First-principles data

1. In3Te (P4/mmm): OFR2 (remark: doubtful) DOS within ~0.2 eV of EF 0.263 states/eV per atom
2. Ti2WB2(100) (P4/mbm), 12.0 Å film: DFT (r2SCAN) DOS within ~0.2 eV of EF 0.519 states/eV per atom
3. HfIrIn (P-62m), (10-10) surface, 22.1 Å film: DFT (r2SCAN) DOS within ~0.2 eV of EF 0.395 states/eV per atom
4. Ag8Cu (C2/m): vdW-DF3-opt2 DOS within ~0.2 eV of EF 0.269 states/eV per atom